Q: What does CCSD(T)//PBE0-D3(BJ) give for the gas-phase reaction SnCl3(acac) → SnCl3 + acac (acac: acetylacetonato) (remark: not checked against measurements)?
A: The bond dissociation energy at 298 K (as an enthalpy) is 304.4 kJ mol⁻¹.